Calculated properties

r2SCAN meta-GGA run on CaGeSeO6 [P-31c], T = 300 K finished: cubic force at classical thermal amplitudes (% of harmonic) = 11, % of heat-carrying phonon scattering from 4ph processes = 3, percentage of lattice thermal conductivity from wave-like tunnelling = 3